Crystal & Case & Functional & Remark & Result \\
\hline
the reaction SiClOC(CH3)(CHC(CH3)(O))* → SiOC(CH3)(CHC(CH3)(O))* + Cl* on Ru/Si-terminated CsCl-type RuSi(110) & - & rev-vdW-DF2 & not checked against measurements & reaction energy relative to isolated adsorbed species, without coadsorbate interactions 0.87 eV \\
Ru(10-15): CHCCHC* → 2 CHC* & - & RPBE//rev-vdW-DF2 & not checked against measurements & reaction energy relative to isolated adsorbed species, without coadsorbate interactions -0.98 eV \\
dissociation of adsorbed PF into adsorbed F and P on Rh(211) & - & optB88-vdW//rev-vdW-DF2 & not checked against measurements & reaction energy relative to isolated adsorbed species, without coadsorbate interactions -0.05 eV \\
NH$_2$* + O* → NH* + OH* on Al-terminated θ-CuAl$_2$(001) & - & rev-vdW-DF2 & not checked against measurements & reaction energy relative to isolated adsorbed species, without coadsorbate interactions 0.54 eV \\
splitting of Mo(PF$_3$)$_4$* into Mo(PF$_3$)$_3$* and PF$_3$* on the tetragonal MoSi$_2$(112) surface with silicon as the outermost layer & - & r²SCAN+rVV10//rev-vdW-DF2 & this method puts whole depositions too far uphill; the surface itself rearranges & reaction energy relative to isolated adsorbed species, without coadsorbate interactions -0.57 eV \\
CH$_3$CH(CH$_3$)NH(a) → CH$_3$CH(CH$_3$)N(a) + H(a) on the Si-terminated (111) face of NiSi$_2$ & - & rev-vdW-DF2 & not checked against measurements & reaction energy relative to isolated adsorbed species, without coadsorbate interactions 0.97 eV \\
bare Si0.5Ge0.5(100), with buckled dimers (p(2×2)) & reaction GeCl4 → GeCl3* + Cl*, 1.22 nm² cell & rev-vdW-DF2//r²SCAN+rVV10 & not checked against measurements; one random arrangement of the alloy & reaction energy to the adsorbed products relative to the separated reactants (annealed surface) -2.88 eV \\
dissociation of adsorbed HF into adsorbed F and H on Mo(111) & - & rev-vdW-DF2 & not checked against measurements & reaction energy relative to isolated adsorbed species, without coadsorbate interactions -1.51 eV \\
elementary step PH* → H* + P* on the Si-terminated (011) facet of PtSi (indexed in the cell with b < a < c) & - & rev-vdW-DF2 & not checked against measurements & reaction energy relative to isolated adsorbed species, without coadsorbate interactions -0.27 eV \\
amorphous SiOC (9 at.% C, no H, modeled as Si$_{42}$C$_{10}$O$_{64}$) & reaction Si-O + HF → Si-F + H-O of one molecule with one Si-O bond, minimum from a search over such bonds & rev-vdW-DF2 on r²SCAN+rVV10 geometries & the same calculation in r2SCAN+rVV10 missed its lab check on reaction energies; the glass is a bond-switching model & net reaction energy E$_{rxn}$ (reference: molecule in vacuum and empty glass matrix, negative values favorable) -1.45 eV \\
the reaction SiHF* → SiF* + H* on Si-terminated CoSi2(111) & - & rev-vdW-DF2 & not checked against measurements & reaction energy relative to isolated adsorbed species, without coadsorbate interactions -0.12 eV \\
the reaction BHCl* → BH* + Cl* on W(110) & - & RPBE//rev-vdW-DF2 & not checked against measurements & reaction energy relative to isolated adsorbed species, without coadsorbate interactions -0.65 eV \\
H-terminated GaN(0001) & reaction H* + H* → H2(g) (recombinative desorption) at two neighbouring top atoms (Al-H and Ga-H), θ(H) = 3/4, in-plane cell area 1.05 nm² & HSE06-D3(BJ)//r²SCAN+rVV10 & not checked against measurements & energy of reaction to the separated products 2.44 eV; pre-desorption reaction energy (to adsorbed products) 2.08 eV; desorption energy of the gaseous product 0.36 eV \\
Si(100)-(2×1):H with one H per dimer atom & etch step (*Si)2(*SiH)SiH + H2O2(g) → (*Si)2SiH(OH) + *SiH(OH) (H2O2 breaking the Si-Si dimer bond; biaxially strained by +2%), A$_{cell}$ = 1.23 nm² & RPBE//r²SCAN+rVV10 & not checked against measurements & energy of the product state with respect to the non-interacting reactants -4.41 eV \\
the reaction SiBrN(CH3)2* → N(CH3)2* + SiBr* on Si-terminated tetragonal WSi2(112) & - & rev-vdW-DF2 & not checked against measurements & reaction energy relative to isolated adsorbed species, without coadsorbate interactions -0.01 eV \\
surface step H$_2$O* + I* → HI* + OH* on δ-Ni$_2$Si(100) terminated by Ni, with Miller indices referred to axes b < a < c & - & RPBE//rev-vdW-DF2 & not checked against measurements & reaction energy relative to isolated adsorbed species, without coadsorbate interactions 1.25 eV \\
fragmentation Ta(CH$_3$O)$_3$(a) → Ta(CH$_3$O)$_2$(a) + CH$_3$O(a) on (10-11)-oriented ε-TaN with nitrogen termination & - & rev-vdW-DF2 & this method puts whole depositions too far uphill & reaction energy relative to isolated adsorbed species, without coadsorbate interactions -0.47 eV \\
Al(CH$_3$CH(CH$_2$)CH$_3$)3* + ScCl$_3$* → Al(CH$_3$CH(CH$_2$)CH$_3$)3Cl* + ScCl$_2$* on the Al/Sc-terminated Al$_3$Sc(111) surface & - & optB88-vdW//rev-vdW-DF2 & this method puts whole depositions too far uphill & reaction energy relative to isolated adsorbed species, without coadsorbate interactions 0.98 eV \\
the reaction Al(CH3CH(CH2)CH3)Cl2* → AlCl2* + CH3CH(CH2)CH3* on Al-terminated Al3Ta(110) & - & optB88-vdW//rev-vdW-DF2 & this method puts whole depositions too far uphill & reaction energy relative to isolated adsorbed species, without coadsorbate interactions 0.64 eV \\
β-Si$_3$N$_4$(0001) slab carrying 6.0 OH and 6.0 NH surface groups per nm² & reaction OH* + AcOH → OAc* + H2O (AcOH = acetic acid), in-plane cell area 1.50 nm² & r²SCAN+rVV10 & not checked against measurements; the slab has a lower form & ΔE$_r$ for forming the adsorbed products from the non-interacting reactants -0.28 eV; energy of the separated products relative to the separated reactants -0.06 eV; desorption energy of the gaseous by-product 0.22 eV \\
the reaction SiBrCl3* → SiCl3* + Br* on Si-terminated TiSi(210) (axes b < c < a) & - & r²SCAN+rVV10//rev-vdW-DF2 & not checked against measurements & reaction energy relative to isolated adsorbed species, without coadsorbate interactions -1.63 eV \\
Cu (111), bare & reaction Co(CO)3(NO) → Co(CO)3* + NO*, in-plane cell area 0.88 nm² & r²SCAN+rVV10 & not checked against measurements; a structure isn't fully relaxed & ΔE$_r$ for forming the adsorbed products from the non-interacting reactants -1.34 eV \\
Al(CH$_3$)$_2$ + TiBr$_4$ → Al(CH$_3$)$_2$Br + TiBr$_3$ reaction with all species adsorbed on Al-terminated Al$_3$Ti(110) & - & RPBE//rev-vdW-DF2 & this method puts whole depositions too far uphill; the program warned about an electronic state; an adsorbate has partly split & reaction energy relative to isolated adsorbed species, without coadsorbate interactions 0.17 eV \\
Si$_{36}$F$_8$O$_{68}$ model of FSG (SiOF) containing 7 atom % F & reaction Si-F + HBr → Si-Br + HF of one molecule with one Si-F bond, for one reaction site picked to give a low-energy transition state, where F bonded to 1 Si is displaced from Si bonded to 1 F and 3 O, breaking a 1.59 Å bond & r²SCAN+rVV10 & this method missed its lab check on reaction energies; the glass is a bond-switching model & energy of reaction (referenced to the free gas and pristine glass, with the byproduct desorbed to the gas phase, negative when favorable) 0.60 eV \\
amorphous SiO$_2$ with 4.1 OH per 100 Å² of surface & reaction O-H* + RuCpEt(CO)2 → O-RuEt(CO)2* + CpH (RuCpEt(CO)2 = dicarbonyl(cyclopentadienyl)(ethyl)ruthenium) at a full inhibitor layer of (dimethylamino)trimethylsilane (bound by SiMe3(NMe2) + H* → SiC3H9* + C2H7N; 2.8 per nm²), in-plane cell area 1.45 nm² & HSE06-D3(BJ)//r²SCAN+rVV10 & not checked against measurements; one patch of a glass that a learned potential made; the slab has a lower form & ΔE$_r$ for forming the adsorbed products from the non-interacting reactants 2.35 eV \\
surface reaction CH$_3$N(CH$_3$)CH$_2$CN(CH$_3$)CH$_3$(ads) + O(ads) → CH$_3$N(CH$_2$)CH$_2$CN(CH$_3$)CH$_3$(ads) + OH(ads) on Ni(111) & - & optB88-vdW//rev-vdW-DF2 & not checked against measurements & reaction energy relative to isolated adsorbed species, without coadsorbate interactions 0.15 eV \\
reaction Ir(EtCp)(cod)* → Ir(EtCp)* + cod* on Al/Ir-terminated IrAl(110) & cod: 1,5-cyclooctadiene & r²SCAN+rVV10//rev-vdW-DF2 & this method puts whole depositions too far uphill & reaction energy relative to isolated adsorbed species, without coadsorbate interactions -2.14 eV \\
the reaction Al(N(CH3)2)3* + TiI4* → Al(N(CH3)2)3I* + TiI3* on Al-terminated γ-TiAl(110) & - & r²SCAN+rVV10//rev-vdW-DF2 & this method puts whole depositions too far uphill; the energy of spin polarization is rev-vdW-DF2's; an adsorbed state has a lower form, perhaps behind a barrier; the slab's lower magnetic state isn't used & reaction energy relative to isolated adsorbed species, without coadsorbate interactions -1.45 eV \\
bare TiN(100) surface & reaction [CH3S]* + Ru(tmm)(CO)3 → [CH3S]Ru(tmm)(CO)2* + CO (Ru(tmm)(CO)3 = tricarbonyl(trimethylenemethane)ruthenium) at a full inhibitor layer of methanethiol (bound by MeSH → CH3S* + ½ H2; 6.2 per nm²), in-plane cell area 1.78 nm² & r²SCAN+rVV10 & not checked against measurements & energy of the separated products relative to the separated reactants 1.07 eV \\
the reaction IrCl3* + BH2* → IrCl2* + BH2Cl* on Ir(111) & - & rev-vdW-DF2 & this method puts whole depositions too far uphill; a bond is so stretched that an adsorbate may be little more than its pieces & reaction energy relative to isolated adsorbed species, without coadsorbate interactions -0.09 eV \\
amorphous Ta2O5 with 4.7 OH per nm² & reaction O-H* + MoO2(acac)2 → O-MoO2(acac)* + Hacac (MoO2(acac)2 = bis(acetylacetonato)dioxomolybdenum), 1.27 nm² cell & ωB97M-V//r²SCAN+rVV10 & not checked against measurements; one patch of a glass that a learned potential made; the slab has a lower form & ΔE$_r$ for forming the adsorbed products from the non-interacting reactants -2.07 eV; energy of the separated products relative to the separated reactants -0.86 eV; annealed-surface reaction energy, separated reactants to separated products -1.24 eV; desorption energy of the gaseous by-product 1.21 eV \\
the reaction Al(CH3CH(CH2)CH3)(Me-amd)* → Al(Me-amd)* + CH3CH(CH2)CH3* on Al/Co-terminated CoAl(110) & Me-amd: N,N'-dimethylacetamidinate & r²SCAN+rVV10//rev-vdW-DF2 & this method puts whole depositions too far uphill; the slab's lower magnetic state isn't used & reaction energy relative to isolated adsorbed species, without coadsorbate interactions -0.29 eV \\